Simulation summary

DFT-r2SCAN gives Ba2Pd2SiGe5 [Amm2] a bulk modulus B of 77 GPa.
MACE-MPA-0 (machine-learned potential) gives Y3CoAl3Sn2 [P-62m] a bulk modulus B of 79 GPa.
DFT-PBEsol gives VTaC2 [P4mm] a bulk modulus B of 322 GPa.
DFT-PBEsol gives RhNiCu [P3m1] a bulk modulus B of 220 GPa.